| crystal | space group | system | theory | remark | a_iso(²⁷Al) [MHz] | axial hyperfine coupling constant b of ²⁷Al with A∥ = a + 2b [MHz] |
|---|---|---|---|---|---|---|
| alpha-Al2O3 | R-3c | C on Al's site next to interstitial H, charge -1, spin 1/2, about C1 symmetry, nucleus: Al with 6 O at 1.84 to 2.13 Å, 3.08 Å from the atom with the most spin | hybrid DFT (HSE06) | this charge is never the stable one; the isotropic part lacks core polarization | 11.7 | 1.41 |
| AlN | - | P-on-Al substitution, charge +1, spin 1/2, about Cs symmetry, nucleus: Al with 4 N at 1.87 to 1.98 Å, 2.86 Å from the atom with the most spin, mean of 2 alike | hybrid DFT (HSE06) | this charge is never the stable one; the isotropic part lacks core polarization | -8.99 | 2.77 |